Computed values

RPA@r2SCAN run on Nb3WC2N2 [P3m1, No. 156] finished: ΔH_f = -0.68 eV atom⁻¹
HSE06 run on Cd6BeS7 [R3m, No. 160] finished: ΔH_f = -0.73 eV atom⁻¹
LDA run on Ga4SnSb2Te [Fmm2] (remark: doubtful: it includes the strain energy of another functional's geometry) finished: ΔH_f = -0.12 eV atom⁻¹
MACE-MPA-0 (machine-learned potential) run on Mg8SeTe7 [Fmm2, No. 42] finished: ΔH_f = -0.94 eV atom⁻¹
r²SCAN run on SnZn3Ir4 [I4/mmm, No. 139] finished: ΔH_f = -0.22 eV atom⁻¹
r²SCAN run on SnTe2 [Fd-3m] finished: ΔH_f = -0.13 eV atom⁻¹
PBEsol run on CdTe2O5 [C2/c, No. 15] finished: ΔH_f = -1.13 eV atom⁻¹
AM05 run on Al2RhNi [Fm-3m, No. 225] finished: ΔH_f = -0.83 eV atom⁻¹